First-principles data

* monoclinic Ga2O3, F–vacancy defect pair (FO–VGa), charge 0, spin 1, on the Ga site with 4 O at a mean 1.84 Å and the O site with 3 Ga at a mean 1.91 Å, about C1 symmetry: PBEsol on HSE06 geometries net spin on all the F atoms 0.00 electrons, net spin on all the Ga atoms -0.03 electrons, net spin on all the O atoms 2.03 electrons
* HfSiO4 (I41/amd), F on O's site, charge 0, spin 1/2, about Cs symmetry: DD-PBE0 on HSE06 geometries (remark: this charge is never the stable one) net spin on all the F atoms 0.00 electrons, net spin on all the Hf atoms 0.04 electrons, net spin on all the O atoms 0.41 electrons, net spin on all the Si atoms 0.55 electrons
* α-quartz SiO2 (P3221), F–Ge defect pair (FO–GeSi), charge 0, spin 1/2, about C1 symmetry: PBEsol on HSE06 geometries net spin on all the F atoms 0.00 electrons, net spin on all the Ge atoms 0.50 electrons, net spin on all the O atoms 0.48 electrons, net spin on all the Si atoms 0.02 electrons
* diamond cubic Si (Fd-3m), vacancy–F defect pair (V_Si–F_i), charge 0, spin 1/2, about Cs symmetry: PBEsol on HSE06 geometries net spin on all the F atoms 0.03 electrons, net spin on all the Si atoms 0.97 electrons
* wurtzite GaN, F replacing N (FN), charge +1, spin 1/2, about Cs symmetry: DD-PBE0 on HSE06 geometries (remark: this charge is never the stable one) net spin on all the F atoms 0.13 electrons, net spin on all the Ga atoms 0.51 electrons, net spin on all the N atoms 0.36 electrons
* InGaZnO4 (P2/m), F–Li defect pair (FO–LiZn), Ga and Zn ordered in rows, charge +1, spin 1/2, on the O site with 3 In and 1 Zn at a mean 2.12 Å, about Cs symmetry: DD-PBE0 on HSE06 geometries net spin on all the F atoms 0.00 electrons, net spin on all the Ga atoms -0.02 electrons, net spin on all the In atoms 0.00 electrons, net spin on all the Li atoms 0.00 electrons, net spin on all the O atoms 1.01 electrons, net spin on all the Zn atoms 0.01 electrons
* monoclinic HfO2 (P21/c), N–F defect pair (N_O–F_i), charge -1, spin 1/2, on the O site with 3 Hf at a mean 2.08 Å, about C1 symmetry: r2SCAN on HSE06 geometries (remark: this charge is never the stable one) net spin on all the F atoms 0.09 electrons, net spin on all the Hf atoms 0.00 electrons, net spin on all the N atoms 0.78 electrons, net spin on all the O atoms 0.13 electrons
* cubic Y2O3, F replacing O (FO), charge 0, spin 1/2, about C1 symmetry: r2SCAN on HSE06 geometries (remark: this charge is never the stable one) net spin on all the F atoms 0.01 electrons, net spin on all the O atoms 0.37 electrons, net spin on all the Y atoms 0.62 electrons